Simulation summary

- amorphous ternary oxide containing indium and zinc in a mole ratio of 1 to 1, O atom (bonded to 3 In and 1 Zn; to 2 In and 1 Zn without the defect; 3.01 Å from the defect) at an O vacancy holding one H (charge +1; as H on metal; the missing O was bonded to 2 In and 1 Zn; nearest metals In at 2.0 Å, Zn at 2.1 Å, In at 2.2 Å, In at 3.1 Å and Zn at 3.7 Å): HSE06 on r2SCAN geometries (remark: such values missed their lab check; a learned potential made the glass) oxygen-17 quadrupolar coupling C_Q 1.47 MHz